First-principles data

| compound | functional | remark | E_seg relative to the most stable bulk Mo site (negative = bound) [eV] |
|---|---|---|---|
| Nb diffusion along the Σ7 (321)[-111] symmetric tilt grain boundary in bcc Mo | GGA-PBEsol | the same calculation in r2SCAN missed its lab check | -0.26 |